{"formula": "rhombohedral InO₃Sc", "sg": "R3̄c, rhombohedral", "xc": "SevenNet-0 (machine-learned potential)", "shear modulus (Hill average) [GPa]": 55.05, "Young's modulus (Hill average) [GPa]": 146.6, "elastic constant C11 [GPa]": 271.1, "elastic constant C12 [GPa]": 165.3, "elastic constant C13 [GPa]": 85.64, "elastic constant C33 [GPa]": 169.8}
{"formula": "Li2CoRhO4", "sg": "C2/m", "case": "-1% biaxial strain in the (100) plane", "xc": "PET-OMat-S (machine-learned potential)", "volume [Å³/atom]": 8.8}
{"formula": "α-quartz silicon dioxide", "sg": "P3₂21, trigonal", "case": "(0001) plane strained biaxially by +0.5%", "xc": "non-SCC DFTB (tight binding)", "energy relative to the unstrained cell [meV/atom]": 0.145, "mean in-plane stress, positive in tension [GPa]": 0.373}
{"formula": "rhombohedral In₂N₅Sc₃", "sg": "R3̄m, rhombohedral", "xc": "vdW-DF-C09", "hole mass (harmonic mean over directions) [m_e]": 0.411}
{"formula": "Ti3Ru8Al", "sg": "R3m", "xc": "PBEsol", "density [g/cm³]": 9.135, "mean distance to the nearest neighbour [Å]": 2.638, "lattice constant a [Å]": 5.013, "lattice constant c [Å]": 24.54, "mean distance from the Ti site to its 16 nearest neighbours [Å]": 2.972}
{"formula": "hexagonal molybdenum", "sg": "P6₃/mmc, hexagonal", "xc": "PBE", "density of states within about 0.2 eV of the Fermi level [states/eV per atom]": 1.309, "mean Fermi velocity [10⁵ m/s]": 5.199}
{"formula": "trigonal AlNO₄", "sg": "P3₂21, trigonal", "xc": "PBEsol", "volume [Å³/atom]": 9.8}
{"formula": "brannerite-type ZnV2O6", "sg": "C2/m", "case": "-1.2% uniaxial strain along [010]", "xc": "r2SCAN", "remark": "doubtful", "mean electron effective mass [m_e]": 1.63}
{"formula": "rhombohedral N₄Si₂Zr", "sg": "R3m, rhombohedral", "case": "(0001) plane strained biaxially by +1.2%", "xc": "PBEsol", "remark": "doubtful", "lattice constant c [Å]": 15.07, "shortest distance from N to its first shell of neighbours [Å]": 1.723, "strain normal to the (0001) plane [%]": -1.788}
{"formula": "tetragonal sodium rhenate(VII)", "sg": "I4₁/a, tetragonal", "case": "in the AgReO₄ lattice", "xc": "SevenNet-l3i5 (machine-learned potential)", "elastic constant C44 [GPa]": 8.90, "Poisson's ratio (Hill average)": 0.334, "longitudinal speed of sound in a polycrystal [km/s]": 2.511, "transverse speed of sound in a polycrystal [km/s]": 1.252, "elastic Debye temperature [K]": 169.1}
{"formula": "monoclinic Al₃InO₆", "sg": "Cm, monoclinic", "xc": "PBE", "mean distance from the Al site to its first shell of neighbours [Å]": 1.933}
{"formula": "cubic NiSiV", "sg": "F4̄3m, cubic", "xc": "rev-vdW-DF2", "net magnetic moment [μB/atom]": 0.29}
{"formula": "monoclinic Y2O3", "sg": "C2/m", "measured": "Y2O3 (Ia-3): formation enthalpy -1905.3 kJ/mol (298 K)", "xc": "MACE-MPA-0 (machine-learned potential)", "formation energy [eV/atom]": -3.66}
{"formula": "trigonal Ga₃InSSe₃", "sg": "P3m1, trigonal", "case": "+1.5% [0001] uniaxial strain, lateral dimensions fixed", "xc": "r2SCAN+rVV10", "hole mass (harmonic mean over directions) [m_e]": 0.364}
{"formula": "InGaTe2", "sg": "I222", "case": "+1% biaxial strain in the (010) plane", "xc": "r2SCAN+SOC", "energy relative to the unstrained cell [meV/atom]": 0.886, "mean in-plane stress, positive in tension [GPa]": 0.439}
{"formula": "orthorhombic CoLa₂PtSi₂", "sg": "Pmmn, orthorhombic", "xc": "PBE", "net magnetic moment [μB/atom]": 0.01}
{"formula": "CuAlTi2O6", "sg": "R3", "case": "-0.75% biaxial strain in the (0001) plane", "xc": "rev-vdW-DF2", "remark": "doubtful", "hole mass (harmonic mean over directions) [m_e]": 4.193}
{"formula": "BiCl3", "case": "sheet", "xc": "PBE", "lattice constant a [Å]": 7.106, "mean distance to the nearest neighbour [Å]": 2.751, "height between the outermost atoms [Å]": 3.136, "shortest distance from Cl to its first shell of neighbours [Å]": 2.751, "longest distance from Cl to its first shell of neighbours [Å]": 2.751}
{"formula": "orthorhombic Al₂Ni₃Pt₃", "sg": "Pmmm, orthorhombic", "case": "(001) plane strained biaxially by +1.6%", "xc": "PBE", "density of states within about 0.2 eV of the Fermi level [states/eV per atom]": 0.749, "spin polarisation near the Fermi level [%]": -37.43, "largest spin moment on one atom [μB]": 0.415, "energy relative to the unstrained cell [meV/atom]": 4.573, "mean in-plane stress, positive in tension [GPa]": 3.500}
{"formula": "Ag2HgI4", "sg": "I-4", "case": "-1.2% biaxial strain in the (001) plane", "xc": "PBEsol", "strain normal to the (001) plane [%]": 1.558}
{"formula": "Ti3Pd3GeSi2", "sg": "P-62m", "case": "-2.4% biaxial strain in the (0001) plane", "xc": "PBE", "volume [Å³/atom]": 15.0}
{"formula": "hexagonal Eu₁₀Hg₃Ru", "sg": "P6₃/mmc, hexagonal", "xc": "PBE+U", "net magnetic moment [μB/atom]": 5.36}
{"formula": "BiSbS3", "case": "sheet", "xc": "WC", "lowest optical phonon at the zone centre (negative if imaginary) [cm⁻¹]": 53.01}
{"formula": "orthorhombic Al₂InN₄Y", "sg": "Pmm2, orthorhombic", "xc": "PBE", "lattice constant a [Å]": 3.495, "lattice constant b [Å]": 4.687, "lattice constant c [Å]": 6.356, "density [g/cm³]": 5.004, "mean distance to the nearest neighbour [Å]": 1.991}